Calculated properties

Compound & Symmetry & System & Method & Result \\
\hline
WYCaNaO$_{6}$ & P2$_{1}$, monoclinic & - & HSE & theoretical band gap 5.03 eV \\
Pb$_{2}$OSe & P4/nmm, tetragonal & - & r²SCAN & formation energy -0.88 eV/atom \\
CaSeO$_{3}$ & R$\bar{3}$, rhombohedral & temperature: 300 & HSE & lattice thermal conductivity along c at 300 K by the Boltzmann equation in HSE06 2.64 W/(m K) \\
Ca2Pd2Bi & Immm & (011) surface & r²SCAN & work function 4.16 eV \\